First-principles data

Calculations on a free-standing 1.58 nm diameter [110] nanowire of TiN (space group Fm-3m) (62 atoms per repeat, as Ti31N31) with r²SCAN (remark: this method missed its lab check on elements' work functions; magnetic here, unlike the bulk, perhaps spuriously) yield a work function of 4.08 eV.